Simulation summary

crystal  system  functional  remark  result
β-Si₃N₄(0001) surface with 6.0 OH groups and 6.0 NH groups per nm²  etch step (*N)SiF3 + HF(g) + NH3(g) → *NH + NH3(g) + SiF4(g) (HF breaking the last Si-N back bond, with NH3 as the proton's relay; once the site has reacted with 2 HF), 1.50 nm² slab model  r2SCAN+rVV10  a lower adsorbed state, with the proton already passed, may exist; a proton is already shared or passed in the adsorbed state; the surface is metastable, as it has a lower form  vibrational zero-point correction to ΔE‡ with respect to the pre-reaction adsorption complex -0.07 eV; ZPE contribution to E_coads of both molecules before reaction 0.19 eV
otherwise clean Si0.5Ge0.5(001)-2×1, strained to the lattice of Si (−2.0%)  reaction Cl* + H* → HCl(g) (recombinative desorption) at neighbouring atoms of two dimers in one row (Si-Cl and Si-H), 2.36 nm² cell  r2SCAN+rVV10  one random arrangement of the alloy; the saddle may be that of another motion  ΔZPE‡ -0.05 eV
clean Si(001)-(2×1) with one P substituted at the closest like top-layer site that is not bonded to the reaction site  reaction SiH4(g) → SiH3* + H* (dissociative adsorption) at the two atoms of one dimer (bare Si and bare Si), lateral cell area of 2.36 nm²  r2SCAN+rVV10  -  ΔE_ZPE of the intrinsic activation barrier (adsorbed state → TS) -0.02 eV; difference in zero-point energy between the transition state and the separated reactants 0.02 eV; ΔE_ZPE of adsorption, prior to reaction 0.04 eV; zero-point vibrational contribution to the energy of reaction, with the separated reactants as the zero of energy and the product as the final state 0.06 eV
bare Si(111)-(2×2) surface with adatoms  reaction SiH3CH3(g) → SiH2CH3* + H* (dissociative adsorption; SiH2CH3 goes to the Si rest atom and H to the Si adatom) at an adatom and the nearest rest atom (bare Si and bare Si), lateral cell area of 1.54 nm²  r2SCAN+rVV10  -  ΔE_ZPE of the intrinsic activation barrier (adsorbed state → TS) -0.07 eV; difference in zero-point energy between the transition state and the separated reactants -0.05 eV; ΔE_ZPE of adsorption, prior to reaction 0.02 eV; zero-point vibrational contribution to the energy of reaction, with the separated reactants as the zero of energy and the product as the final state 0.05 eV
α-cristobalite SiO2(101) with 4.9 single silanols per nm²  reaction O-SiH(NMe2)2* + NH2 → O-SiH(NMe2)(NMeCH2)* + NH3 (hydrogen abstraction by a radical; following O-H* + SiH(NMe2)3 → O-SiH(NMe2)2* + HNMe2; the grafted Si is bonded to one O of the surface), 1.63 nm² cell  r2SCAN+rVV10  -  ΔZPE‡ relative to the adsorbed pre-reaction complex -0.08 eV; zero-point vibrational energy (ZPVE) correction to the transition state energy with respect to the isolated reactants -0.01 eV; reaction zero-point energy change ΔZPE (infinitely separated reactants to infinitely separated products) 0.03 eV
adsorbate-free MgO(100)  ligand transfer O* + NbF5 → O-NbF4* + F*, which hands F to a top Mg atom (originally bonded to 5 O), A = 1.41 nm² per surface cell  r2SCAN+rVV10  the saddle may be that of another motion  change in zero-point energy from the adsorbed state to the transition state -0.01 eV; ΔZPE‡ (separated reactants → TS) 0.02 eV
(010)-oriented β-Ga₂O₃ with a hydroxylated surface, 5.8 terminal and 5.8 bridge-bonded OH per nm²  reaction O-H* + SnMe4 → O-SnMe3* + CH4 (first ligand exchange), lateral cell area of 1.37 nm²  r2SCAN+rVV10  -  ΔE_ZPE of the intrinsic activation barrier (adsorbed state → TS) -0.14 eV; difference in zero-point energy between the transition state and the separated reactants -0.14 eV; ΔE_ZPE of adsorption, prior to reaction 0.00 eV; change in the reaction energy on including ZPE, for separated reactants going to separated products -0.05 eV
Co(0001) with 1.2 Cl per nm² on its terrace  etch step *Co + *Cl → CoCl(g) (the Co is an adatom, and takes Cl from the terrace), 0.84 nm² cell  r2SCAN+rVV10  -  zero-point energy correction to the barrier height -0.02 eV
otherwise H-covered Si(001)-2×1, with one C atom just under the site  reaction Cl* + H* → HCl(g) (recombinative desorption) at neighbouring atoms of two dimers in one row (Si-Cl and Si-H), 2.36 nm² cell  r2SCAN+rVV10  the saddle may be that of another motion  ΔZPE‡ -0.07 eV
clean AlAs (110) facet  reaction Sb (adatom) + As (top layer) → Sb (top layer) + As (adatom) (an adatom's exchange into the top layer), lateral cell area of 1.36 nm²  r2SCAN+rVV10  -  ΔZPE‡ -0.01 eV; change in zero-point energy on reaction 0.00 eV
F-terminated m-HfO₂(1̄11) (18.3 F nm⁻²)  ligand transfer F* + B(CH3)3 → CH3* + BF(CH3)2, which hands CH3 to a top Hf atom (originally bonded to 5 F and 3 O), A = 1.31 nm² per surface cell  r2SCAN+rVV10  the starting site has a lower form; the surface is metastable, as it has a lower form  change in zero-point energy from the adsorbed state to the transition state 0.03 eV; ΔZPE‡ (separated reactants → TS) 0.07 eV; zero-point vibrational energy correction to the adsorption energy before reaction 0.04 eV; zero-point correction to ΔEr, non-interacting reactants to non-interacting products 0.00 eV
otherwise clean GaAs(001)-β2(2×4)  reaction C2H5* → H* + C2H4(g) (β-hydride elimination; the group's β H atom goes to a surface Ga atom that is bonded to its site) at the two atoms of one dimer (As-C2H5 and bare As), the dimer is a top one, 2.55 nm² cell  r2SCAN+rVV10  the saddle covers only part of the step  ΔZPE‡ -0.22 eV
pristine α-Al₂O₃(0001)  reaction MoF6 → MoF5* + F* (dissociative adsorption), lateral cell area of 1.37 nm²  r2SCAN+rVV10  the path was followed in a higher electronic state; the saddle covers only part of the step; the saddle may be that of another motion; the surface has already gained unpaired spins  ΔE_ZPE of the intrinsic activation barrier (adsorbed state → TS) 0.03 eV
otherwise clean Si(001)-(2×1) with one subsurface Ga atom directly below the reaction site  reaction H* + H* → H2(g) (recombinative desorption) at neighbouring atoms of two dimers in one row (Si-H and Si-H), lateral cell area of 2.36 nm²  r2SCAN+rVV10  a bare dimer is flat rather than buckled in some state  ΔZPE‡ -0.10 eV
Ge(100)-(2×1), with one H on each dimer atom  etch step (*Ge)2(*GeH)GeH + HF(g) + HF(g) → (*Ge)2(*GeH)GeF + HF(g) + H2(g) (HF replacing H, with a second HF as the proton's relay), 1.28 nm² cell  r2SCAN+rVV10  -  vibrational zero-point correction to ΔE‡ with respect to the pre-reaction adsorption complex -0.12 eV; zero-point correction to the barrier measured from the separated reactants 0.00 eV; ZPE contribution to E_coads of both molecules before reaction 0.12 eV; ZPVE term in ΔEr (sep. reactants → sep. products) -0.12 eV
NiAl(110) with 9.7 F per nm² on the terrace  etch step *AlF2 + *F → AlF3(g) (the Al is an adatom, and takes F from the terrace), A = 0.92 nm² per surface cell  r2SCAN+rVV10  other bonds change too  ZPE correction to Ea, referenced to the start of the path -0.01 eV; ΔE_ZPE for the reaction to the separated products -0.03 eV
Cu(111) with a terrace Br coverage of 1.1 nm⁻²  etch step *Cu + *Br → CuBr(g) (the Cu is an adatom, and takes Br from the terrace), A = 0.88 nm² per surface cell  r2SCAN+rVV10  -  zero-point energy correction to the barrier height -0.01 eV; ΔE_ZPE for the reaction to the separated products -0.02 eV
(011̄2) InF₃ surface  ligand transfer F* + BCl3 → Cl* + BFCl2, which hands Cl to a top In atom (originally bonded to 6 F; already with 1 Cl in place of as many F), A = 1.17 nm² per surface cell  r2SCAN+rVV10  -  change in zero-point energy from the adsorbed state to the transition state 0.00 eV; ΔZPE‡ (separated reactants → TS) 0.00 eV; zero-point vibrational energy correction to the adsorption energy before reaction 0.03 eV; zero-point correction to ΔEr, non-interacting reactants to non-interacting products 0.02 eV
bare tetragonal SrTiO3(001), SrO-ended  etch step *Sr + *OH + HF(g) → *Sr-F + H2O(g) (HF turning OH into H2O, with its F going to Sr; once the site has reacted with 1 HF), 1.21 nm² cell  r2SCAN+rVV10  the saddle covers only a later part of the step  ZPE correction to Ea, referenced to the start of the path 0.00 eV; ΔZPE‡ (separated reactants → TS) 0.08 eV
Nb(110) with 3.3 Cl per nm² on its terrace  etch step *NbO + *Cl → NbOCl(g) (the Nb is an adatom, and takes Cl from the terrace), 1.23 nm² cell  r2SCAN+rVV10  -  zero-point energy correction to the barrier height -0.01 eV
Ti(0001) with 0.8 I per nm² on its terrace  etch step *TiI2 + *I → TiI3(g) (the Ti is an adatom, and takes I from the terrace), 1.19 nm² cell  r2SCAN+rVV10  r2SCAN+rVV10's magnetism here may be an artefact  zero-point energy correction to the barrier height -0.01 eV
GaN(101̄0) passivated with a single OH on every outermost Ga and a single H on every outermost N  etch step *Ga + *OH + HF(g) + H2O(g) → *Ga-F + H2O(g) + H2O(g) (HF turning OH into H2O, with H2O as the proton's relay), 0.99 nm² slab model  r2SCAN+rVV10  -  vibrational zero-point correction to ΔE‡ with respect to the pre-reaction adsorption complex -0.10 eV; zero-point correction to the barrier measured from the separated reactants 0.09 eV; ZPE contribution to E_coads of both molecules before reaction 0.19 eV; ZPVE term in ΔEr (sep. reactants → sep. products) 0.00 eV